Computed values

Compound  Case  Functional  Remark  Initial-state O 1s core-level shift (CLS) from the mean O binding energy in the defect-free film [eV]  Initial-state ΔBE(O 1s) vs. the same atom without the defect [eV]
low-density amorphous InGaZnO4 (4.75 g/cm³)  O atom (bonded to 1 In and 2 Ga; 3.82 Å from the defect) at interstitial H (charge -1; as H on metal; nearest metals In at 1.7 Å, Zn at 2.8 Å, Ga at 3.6 Å and Ga at 3.8 Å)  r2SCAN  not checked against measurements; a learned potential made the glass; usually not the lowest form at this charge; without the cell's charged background, about 0.2 eV higher per unit of positive charge; with the core hole its sign may differ  -0.23  -0.20